Crystal	Space group	Functional	Remark	Formation enthalpy [eV/atom]
rhombohedral Rb$_{3}$Sc$_{2}$AlSb$_{3}$H$_{3}$	R3	WC	-	-0.40
orthorhombic CsCu$_{2}$VS$_{4}$	Ama2	PET-OMAD-S+D3(BJ) (machine-learned potential)	-	-0.91
MgSc2HfO6	R-3	PBEsol	-	-3.34
hexagonal MnGa$_{2}$Al$_{6}$	P$\bar{6}$2m	PBEsol	-	-0.09
tetragonal HfPd$_{5}$Al	P4/mmm	LDA	-	-0.83
tetragonal TaMo$_{2}$	P4/nmm	HSE06	doubtful: it includes the strain energy of another functional's geometry	-0.12
orthorhombic ordered Mg$_{0.25}$Cd$_{0.75}$Te	Pmm2	PET-MAD-S 1.6 (machine-learned potential)	-	-0.71
orthorhombic BaScAgTe$_{3}$	Cmcm	vdW-DF-cx	doubtful: it includes the strain energy of another functional's geometry	-1.17
spinel MgIn$_{2}$O$_{4}$	-	PBEsol+D3(BJ)	-	-2.02
cubic NiAu$_{3}$In$_{8}$	Pm$\bar{3}$m	PBEsol	-	-0.22
CSi13	R3m	PBEsol	-	0.14
TaWMo4	P-3m1	AM05	doubtful: it includes the strain energy of another functional's geometry	-0.07